Relaxed structures from a DFT study of interstitial B at the 90° Shockley partial in Ge (Fd-3m)

They can include metastable forms and reference structures, such as a clean host or a free molecule. Learned potentials proposed many of the starting structures, and made any amorphous part.

The defect in the dipole's cell (BGe576, net moment 1 μB), relaxed in r2SCAN:
577
Lattice="19.6782 -19.7375 0.0104 21.9969 19.7375 -0.0297 0 0 16.0607" pbc="T T T"
Ge 20.507 -16.855 0.023
Ge 22.788 -16.021 0.018
Ge 15.74 -13.559 0.018
Ge 22.694 -13.565 0.012
Ge 18.058 -12.733 0.018
Ge 24.971 -12.704 0.007
Ge 11.012 -10.302 0.021
Ge 18.024 -10.266 0.012
Ge 24.936 -10.265 0.001
Ge 20.346 -9.447 0.008
Ge 20.376 -6.985 0.007
Ge 29.539 -6.263 0.001
Ge 15.732 -6.157 0.003
Ge 22.7 -6.161 0.001
Ge 8.613 -6.146 0.012
Ge 36.29 -3.752 0.005
Ge 8.528 -3.669 0.001
Ge 15.834 -3.688 0.002
Ge 22.81 -3.7 0.001
Ge 31.816 -3.041 0.047
Ge 3.828 -2.878 0.026
Ge 18.207 -2.876 0
Ge 18.526 -0.423 0.007
Ge 38.282 -0.421 -0.01
Ge 1.138 0.417 0.044
Ge 35.522 2.841 0.009
Ge 7.677 2.917 -0.003
Ge 21.158 2.872 -0.001
Ge 14.361 3.021 0.015
Ge 30.653 3.52 0.038
Ge 23.508 3.699 -0.001
Ge 37.83 3.712 0.002
Ge 16.662 3.771 0.001
Ge 30.674 6.043 0.017
Ge 16.721 6.207 0.003
Ge 23.615 6.161 -0.002
Ge 33.011 6.927 -0.001
Ge 19.026 7.013 -0.003
Ge 25.959 6.966 0.002
Ge 25.986 9.437 0
Ge 19.045 9.462 0.002
Ge 14.448 10.28 0.021
Ge 21.349 10.286 -0.005
Ge 28.32 10.253 0.011
Ge 21.312 12.744 -0.004
Ge 28.291 12.733 -0.002
Ge 16.698 13.541 0
Ge 23.618 13.565 -0.007
Ge 23.521 16.025 -0.006
Ge 18.875 16.851 -0.003
Ge 3.502 -0.413 0.09
Ge 7.954 0.449 0.075
Ge 14.41 12.72 0.052
Ge 13.925 0.644 0.274
Ge 11.607 0.651 1.306
B 32.82 -0.276 1.689
Ge 11.046 3.003 1.841
Ge 12.198 -6.083 1.945
Ge 12.233 -3.578 1.876
Ge 28.997 -0.494 1.949
Ge 24.351 0.4 1.933
Ge 8.72 7.069 1.936
Ge 17.05 -16.845 2.032
Ge 19.345 -16.011 2.031
Ge 19.24 -13.553 2.023
Ge 26.128 -13.526 1.999
Ge 14.52 -12.785 2.028
Ge 21.541 -12.73 2.017
Ge 14.508 -10.291 2.015
Ge 21.504 -10.272 2.012
Ge 28.377 -10.246 1.979
Ge 16.846 -9.457 2.022
Ge 30.692 -9.489 2
Ge 9.842 -9.44 2.028
Ge 23.807 -9.439 2.011
Ge 30.676 -7.07 2.005
Ge 16.877 -6.979 2.022
Ge 23.833 -6.986 2.009
Ge 9.845 -6.929 2.015
Ge 19.221 -6.166 2.016
Ge 26.144 -6.17 1.998
Ge 5.034 -3.69 2.038
Ge 19.328 -3.699 2.018
Ge 26.243 -3.714 1.998
Ge 21.677 -2.873 2.003
Ge 28.569 -2.94 2.021
Ge 35.161 -2.939 2.022
Ge 7.356 -2.827 2.046
Ge 14.678 -2.815 1.986
Ge 34.817 -0.497 1.953
Ge 21.974 -0.419 1.988
Ge 17.491 0.427 2.034
Ge 39.369 0.428 2
Ge 4.269 2.887 2.019
Ge 17.721 2.884 2.011
Ge 24.67 2.854 1.991
Ge 34.213 3.544 2.028
Ge 27.072 3.627 1.988
Ge 20.043 3.71 2.006
Ge 6.514 3.769 1.982
Ge 13.275 3.9 1.996
Ge 27.139 6.112 1.995
Ge 34.18 6.061 2.008
Ge 20.147 6.167 2.003
Ge 13.3 6.306 2.007
Ge 29.504 6.9 2.031
Ge 15.607 7.045 2.009
Ge 22.468 6.996 2.001
Ge 29.514 9.412 2.012
Ge 15.606 9.474 2.017
Ge 22.5 9.458 2.003
Ge 17.898 10.292 2.006
Ge 24.823 10.278 2.002
Ge 17.857 12.738 2.007
Ge 24.795 12.746 2.003
Ge 20.146 13.565 2.002
Ge 27.116 13.578 2.004
Ge 20.043 16.017 1.999
Ge 22.325 16.85 1.998
Ge 22.017 19.313 2.006
Ge 32.937 -6.192 2.08
Ge 32.881 -3.737 2.135
Ge 15.178 -0.384 2.082
Ge 4.675 0.435 2.096
Ge 31.784 2.724 2.122
Ge 7.089 -0.355 2.201
Ge 31.247 0.304 2.781
Ge 11.744 -0.356 3.609
Ge 11.131 -2.764 3.911
Ge 27.73 0.338 3.894
Ge 9.891 3.855 3.862
Ge 9.876 6.278 3.92
Ge 20.517 -16.849 4.038
Ge 22.796 -16.01 4.036
Ge 15.746 -13.566 4.031
Ge 22.693 -13.559 4.026
Ge 18.062 -12.738 4.03
Ge 24.98 -12.729 4.017
Ge 11.011 -10.301 4.032
Ge 18.028 -10.274 4.024
Ge 24.938 -10.286 4.014
Ge 20.348 -9.454 4.02
Ge 27.23 -9.468 3.995
Ge 13.338 -9.426 4.013
Ge 20.377 -6.993 4.018
Ge 27.227 -7.042 4.007
Ge 13.352 -6.921 3.988
Ge 29.537 -6.312 4.015
Ge 22.696 -6.164 4.014
Ge 8.683 -6.057 4.033
Ge 15.713 -6.128 4.027
Ge 29.551 -3.909 4.031
Ge 22.801 -3.707 4.006
Ge 36.311 -3.743 4.032
Ge 15.788 -3.646 4.033
Ge 8.67 -3.535 4.026
Ge 3.799 -2.887 4.034
Ge 18.181 -2.861 4.025
Ge 25.124 -2.887 3.999
Ge 3.477 -0.422 4.041
Ge 25.389 -0.432 3.964
Ge 38.262 -0.42 4
Ge 1.148 0.425 4.021
Ge 20.867 0.419 4.023
Ge 35.907 0.396 3.957
Ge 28.19 2.781 4.029
Ge 35.528 2.848 4.021
Ge 14.297 2.91 3.979
Ge 21.167 2.874 4.008
Ge 7.626 3.016 4.016
Ge 16.608 3.716 4.013
Ge 23.518 3.698 3.994
Ge 37.838 3.709 4.008
Ge 16.699 6.171 4.012
Ge 23.625 6.166 4.001
Ge 33.007 6.927 4.019
Ge 19.009 6.99 4.008
Ge 25.972 6.975 3.995
Ge 12.163 7.073 4.011
Ge 19.034 9.443 4.007
Ge 12.153 9.492 4.016
Ge 26.004 9.456 4.002
Ge 14.457 10.273 4.022
Ge 21.339 10.274 4.009
Ge 28.344 10.289 4.008
Ge 14.43 12.704 4.042
Ge 21.303 12.732 4.008
Ge 28.339 12.787 4.004
Ge 16.707 13.547 4.017
Ge 23.606 13.555 4.007
Ge 23.501 16.013 4.004
Ge 18.893 16.855 4.009
Ge 18.497 -0.407 4.081
Ge 14.038 0.447 4.062
Ge 30.636 3.553 4.143
Ge 30.659 6.067 4.075
Ge 31.755 -2.967 4.224
Ge 8.056 0.628 4.303
Ge 31.154 -0.673 5.017
Ge 10.364 0.641 5.345
Ge 28.819 -0.664 5.825
Ge 10.926 2.982 5.871
Ge 19.335 -16.022 6.048
Ge 19.232 -13.563 6.041
Ge 26.126 -13.512 6.039
Ge 14.562 -12.733 6.036
Ge 21.535 -12.741 6.037
Ge 14.531 -10.257 6.019
Ge 21.492 -10.285 6.032
Ge 28.385 -10.26 5.998
Ge 23.793 -9.462 6.022
Ge 30.685 -9.465 6.033
Ge 9.839 -9.443 6.04
Ge 16.863 -9.442 6.029
Ge 16.89 -6.974 6.024
Ge 23.805 -7.017 6.024
Ge 30.679 -7.046 6.041
Ge 9.844 -6.937 6.037
Ge 19.231 -6.164 6.023
Ge 26.108 -6.217 6.016
Ge 12.192 -6.089 6.012
Ge 26.15 -3.786 6.021
Ge 5.015 -3.712 6.03
Ge 19.339 -3.702 6.02
Ge 12.22 -3.586 5.986
Ge 28.446 -3.05 6.013
Ge 21.685 -2.872 6.014
Ge 35.172 -2.917 6.038
Ge 7.317 -2.824 6.022
Ge 21.983 -0.419 6.016
Ge 34.923 -0.448 5.998
Ge 24.317 0.422 5.982
Ge 39.405 0.422 5.996
Ge 4.275 2.899 6.032
Ge 17.707 2.877 6.023
Ge 24.638 2.873 6.011
Ge 13.237 3.743 5.996
Ge 20.039 3.702 6.014
Ge 27.015 3.677 6.001
Ge 34.334 3.682 6.048
Ge 6.524 3.791 6.044
Ge 27.115 6.149 6.012
Ge 13.271 6.189 6.002
Ge 20.144 6.164 6.015
Ge 34.239 6.154 6.026
Ge 8.735 7.045 5.955
Ge 15.574 7 6.017
Ge 22.47 6.985 6.011
Ge 29.468 6.96 6.041
Ge 15.59 9.443 6.026
Ge 22.499 9.448 6.013
Ge 29.499 9.45 6.025
Ge 17.892 10.259 6.013
Ge 24.822 10.264 6.011
Ge 17.862 12.704 6.01
Ge 24.789 12.731 6.01
Ge 20.147 13.557 6.016
Ge 27.107 13.559 6.011
Ge 20.055 16.013 6.014
Ge 22.339 16.851 6.016
Ge 22.073 19.322 6.015
Ge 17.037 -16.857 6.051
Ge 32.977 -6.269 6.077
Ge 32.958 -3.85 6.133
Ge 14.632 -2.813 6.067
Ge 6.808 -0.385 6.13
Ge 4.505 0.431 6.073
Ge 17.321 0.433 6.092
Ge 32.012 2.81 6.15
Ge 14.896 -0.345 6.202
Ge 32.67 0.415 6.516
Ge 10.23 -0.389 7.623
Ge 10.851 -2.802 7.918
Ge 27.838 0.355 7.861
Ge 9.892 3.839 7.912
Ge 22.796 -16.016 8.05
Ge 22.701 -13.558 8.043
Ge 18.058 -12.735 8.05
Ge 24.979 -12.693 8.038
Ge 18.022 -10.268 8.043
Ge 24.948 -10.252 8.033
Ge 13.345 -9.451 8.028
Ge 20.343 -9.45 8.039
Ge 27.25 -9.435 8.006
Ge 13.377 -6.963 8.003
Ge 20.368 -6.987 8.038
Ge 27.266 -6.996 8.02
Ge 15.731 -6.156 8.033
Ge 22.69 -6.165 8.031
Ge 29.575 -6.198 8.042
Ge 8.611 -6.143 8.042
Ge 29.609 -3.753 8.046
Ge 36.329 -3.794 8.016
Ge 8.527 -3.667 8.032
Ge 15.833 -3.686 8.032
Ge 22.786 -3.703 8.032
Ge 18.204 -2.875 8.029
Ge 25.112 -2.881 8.022
Ge 18.526 -0.422 8.035
Ge 25.452 -0.43 7.956
Ge 38.352 -0.434 8.013
Ge 20.862 0.421 8.011
Ge 36.042 0.372 7.985
Ge 28.194 2.814 7.981
Ge 7.676 2.916 8.027
Ge 21.154 2.874 8.026
Ge 14.362 3.02 8.044
Ge 23.503 3.702 8.022
Ge 37.838 3.709 8.04
Ge 16.664 3.77 8.028
Ge 30.646 6.097 8.036
Ge 16.722 6.208 8.027
Ge 23.611 6.164 8.024
Ge 9.867 6.261 7.964
Ge 32.999 6.939 8.026
Ge 12.167 7.033 8.005
Ge 19.028 7.013 8.024
Ge 25.954 6.97 8.025
Ge 25.983 9.441 8.026
Ge 12.16 9.452 8.01
Ge 19.045 9.462 8.026
Ge 14.46 10.248 8.042
Ge 21.352 10.282 8.023
Ge 28.315 10.261 8.035
Ge 21.314 12.738 8.023
Ge 28.288 12.739 8.026
Ge 16.72 13.51 8.017
Ge 23.621 13.561 8.022
Ge 23.523 16.021 8.023
Ge 18.901 16.835 8.023
Ge 20.518 -16.853 8.056
Ge 15.741 -13.563 8.05
Ge 11.008 -10.293 8.051
Ge 3.83 -2.881 8.056
Ge 3.516 -0.415 8.125
Ge 1.161 0.419 8.084
Ge 7.951 0.447 8.106
Ge 35.538 2.816 8.052
Ge 30.612 3.598 8.056
Ge 14.437 12.677 8.07
Ge 31.924 -2.982 8.164
Ge 13.928 0.642 8.304
Ge 32.519 -0.65 8.729
Ge 11.609 0.648 9.335
Ge 34.8 -0.634 9.822
Ge 12.234 -3.575 9.907
Ge 28.738 -0.455 9.947
Ge 11.047 3 9.871
Ge 26.127 -13.53 10.03
Ge 21.541 -12.731 10.048
Ge 14.502 -10.297 10.044
Ge 21.502 -10.274 10.042
Ge 28.376 -10.254 10.009
Ge 30.69 -9.505 10.025
Ge 23.805 -9.441 10.041
Ge 30.68 -7.088 10.029
Ge 23.827 -6.99 10.037
Ge 9.844 -6.924 10.045
Ge 19.215 -6.169 10.047
Ge 26.135 -6.173 10.026
Ge 12.198 -6.08 9.976
Ge 19.318 -3.7 10.05
Ge 26.22 -3.72 10.025
Ge 35.224 -3.027 10.045
Ge 21.663 -2.873 10.038
Ge 14.679 -2.813 10.018
Ge 21.952 -0.417 10.025
Ge 24.316 0.411 9.978
Ge 39.391 0.421 10.033
Ge 17.722 2.888 10.043
Ge 24.652 2.862 10.022
Ge 34.173 3.524 10.036
Ge 27.047 3.648 10.017
Ge 20.045 3.711 10.039
Ge 6.514 3.766 10.014
Ge 13.277 3.896 10.025
Ge 34.161 6.05 10.028
Ge 27.128 6.129 10.025
Ge 20.146 6.17 10.036
Ge 13.303 6.3 10.036
Ge 15.612 7.033 10.039
Ge 22.469 6.994 10.035
Ge 8.718 7.063 9.966
Ge 29.506 9.433 10.042
Ge 15.614 9.459 10.047
Ge 22.499 9.457 10.036
Ge 17.904 10.282 10.037
Ge 24.822 10.276 10.034
Ge 17.865 12.725 10.039
Ge 24.794 12.743 10.036
Ge 20.153 13.555 10.034
Ge 27.115 13.575 10.038
Ge 20.053 16.005 10.031
Ge 22.332 16.845 10.031
Ge 22.034 19.309 10.043
Ge 17.06 -16.854 10.063
Ge 19.351 -16.013 10.062
Ge 19.24 -13.556 10.053
Ge 14.506 -12.795 10.054
Ge 16.84 -9.462 10.052
Ge 9.838 -9.433 10.059
Ge 16.872 -6.982 10.053
Ge 32.971 -6.303 10.11
Ge 5.032 -3.693 10.071
Ge 28.531 -2.92 10.052
Ge 7.354 -2.829 10.079
Ge 15.184 -0.382 10.114
Ge 4.677 0.433 10.134
Ge 17.498 0.429 10.067
Ge 31.697 2.77 10.119
Ge 4.27 2.884 10.052
Ge 29.487 6.933 10.059
Ge 32.964 -3.887 10.15
Ge 7.09 -0.357 10.235
Ge 31.021 0.371 10.294
Ge 11.745 -0.356 11.64
Ge 11.131 -2.764 11.942
Ge 35.808 0.351 11.9
Ge 9.891 3.851 11.892
Ge 9.875 6.273 11.949
Ge 24.979 -12.732 12.047
Ge 24.936 -10.288 12.043
Ge 20.343 -9.459 12.05
Ge 27.228 -9.472 12.023
Ge 13.336 -9.426 12.042
Ge 20.373 -6.997 12.047
Ge 27.224 -7.045 12.031
Ge 13.351 -6.922 12.018
Ge 29.534 -6.319 12.027
Ge 22.691 -6.166 12.042
Ge 29.558 -3.915 12.03
Ge 22.792 -3.709 12.037
Ge 25.111 -2.884 12.027
Ge 25.351 -0.427 12.013
Ge 38.209 -0.436 11.985
Ge 27.671 0.369 11.974
Ge 35.497 2.823 12.017
Ge 14.298 2.91 12.011
Ge 21.168 2.875 12.045
Ge 7.626 3.013 12.047
Ge 16.61 3.717 12.048
Ge 23.519 3.698 12.037
Ge 37.817 3.687 12.025
Ge 16.7 6.172 12.05
Ge 23.625 6.166 12.038
Ge 33 6.928 12.043
Ge 19.009 6.992 12.044
Ge 25.972 6.975 12.036
Ge 12.163 7.065 12.04
Ge 19.033 9.445 12.046
Ge 12.154 9.481 12.043
Ge 26.003 9.456 12.038
Ge 21.339 10.273 12.045
Ge 28.343 10.287 12.049
Ge 21.301 12.731 12.046
Ge 28.339 12.786 12.041
Ge 23.606 13.552 12.042
Ge 23.499 16.01 12.04
Ge 18.901 16.846 12.039
Ge 20.517 -16.852 12.071
Ge 22.795 -16.012 12.068
Ge 15.732 -13.582 12.055
Ge 22.692 -13.561 12.056
Ge 18.052 -12.749 12.057
Ge 11.008 -10.301 12.06
Ge 18.022 -10.282 12.053
Ge 8.682 -6.058 12.066
Ge 15.713 -6.128 12.059
Ge 36.331 -3.775 12.079
Ge 15.787 -3.646 12.066
Ge 8.67 -3.536 12.058
Ge 31.793 -3.028 12.135
Ge 3.798 -2.89 12.069
Ge 18.181 -2.86 12.061
Ge 3.473 -0.425 12.08
Ge 18.501 -0.406 12.119
Ge 1.143 0.421 12.064
Ge 14.04 0.448 12.093
Ge 20.874 0.42 12.071
Ge 28.16 2.807 12.058
Ge 30.594 3.598 12.144
Ge 30.642 6.093 12.095
Ge 14.467 10.237 12.061
Ge 14.449 12.655 12.087
Ge 16.716 13.522 12.057
Ge 8.057 0.625 12.336
Ge 31.209 -0.666 12.494
Ge 10.366 0.64 13.377
Ge 28.978 -0.652 13.759
Ge 10.927 2.983 13.902
Ge 14.53 -10.259 14.047
Ge 28.38 -10.266 14.024
Ge 23.794 -9.459 14.05
Ge 23.811 -7.01 14.049
Ge 26.116 -6.204 14.037
Ge 12.191 -6.091 14.043
Ge 26.175 -3.764 14.034
Ge 12.22 -3.587 14.018
Ge 28.48 -3.027 14.011
Ge 34.904 -0.466 14.008
Ge 32.624 0.432 14.044
Ge 39.334 0.412 14.014
Ge 13.237 3.745 14.028
Ge 20.04 3.702 14.05
Ge 13.27 6.191 14.035
Ge 34.237 6.151 14.047
Ge 8.733 7.04 13.983
Ge 22.47 6.985 14.047
Ge 22.499 9.448 14.049
Ge 24.823 10.263 14.048
Ge 24.789 12.731 14.045
Ge 27.108 13.558 14.046
Ge 22.028 19.32 14.04
Ge 17.02 -16.86 14.073
Ge 19.324 -16.028 14.074
Ge 19.226 -13.567 14.069
Ge 26.124 -13.515 14.069
Ge 14.56 -12.736 14.062
Ge 21.53 -12.743 14.065
Ge 21.491 -10.285 14.06
Ge 30.682 -9.475 14.055
Ge 9.84 -9.449 14.072
Ge 16.863 -9.444 14.058
Ge 30.668 -7.059 14.056
Ge 16.892 -6.974 14.054
Ge 9.844 -6.941 14.069
Ge 32.966 -6.279 14.089
Ge 19.233 -6.164 14.055
Ge 32.929 -3.861 14.108
Ge 5.016 -3.713 14.064
Ge 19.343 -3.702 14.053
Ge 21.691 -2.872 14.051
Ge 35.148 -2.93 14.058
Ge 7.317 -2.825 14.054
Ge 14.632 -2.813 14.099
Ge 22 -0.42 14.067
Ge 4.505 0.43 14.106
Ge 17.321 0.433 14.127
Ge 24.343 0.415 14.056
Ge 31.992 2.83 14.095
Ge 4.274 2.897 14.064
Ge 17.708 2.878 14.058
Ge 24.646 2.869 14.053
Ge 27.023 3.672 14.056
Ge 34.322 3.68 14.051
Ge 6.524 3.789 14.075
Ge 27.12 6.144 14.055
Ge 20.144 6.164 14.05
Ge 29.477 6.942 14.091
Ge 15.574 7 14.059
Ge 15.589 9.442 14.076
Ge 29.503 9.437 14.066
Ge 17.889 10.263 14.057
Ge 17.857 12.71 14.063
Ge 20.141 13.562 14.053
Ge 20.048 16.02 14.056
Ge 22.332 16.853 14.051
Ge 6.808 -0.386 14.163
Ge 14.895 -0.344 14.234
Ge 10.232 -0.39 15.654
Ge 10.851 -2.803 15.949
Ge 28.028 0.314 15.895
Ge 9.893 3.843 15.942
Ge 27.234 -9.458 16.033
Ge 13.378 -6.966 16.033
Ge 27.236 -7.027 16.045
Ge 29.544 -3.845 16.048
Ge 25.143 -2.874 16.049
Ge 31.823 -0.614 16.043
Ge 25.564 -0.435 16.001
Ge 20.863 0.419 16.048
Ge 35.952 0.392 16.031
Ge 28.232 2.786 16.019
Ge 9.867 6.265 15.994
Ge 12.166 7.041 16.036
Ge 12.156 9.462 16.042
Ge 13.347 -9.455 16.058
